Computed values

Within an optimally tuned hybrid with spin-orbit coupling, Mg5Te4S (space group I-4m2) is found to have a calculated band gap of 3.73 eV.

In the lab, KTiNbO5 (Pnma) shows a band gap of 3.6 eV (powder). KTiNbO5 (space group Pnma) was studied in r²SCAN+rVV10, where its calculated band gap equals 3.32 eV.